h-MgO (space group P63/mmc), (11-20) surface, 7.0 Å film; LAK; CBM depth below vacuum: 2.15 eV [experimental value: MgO (Fm-3m): electron affinity 1 eV]